DFT results

crystal & symmetry & method & enthalpy of formation [eV/atom] \\
\hline
AgTlGeBr$_6$ & P312, No. 149 & BLYP & -0.6 \\
ZrRuTe & F-43m, No. 216 & revTPSS & -0.7 \\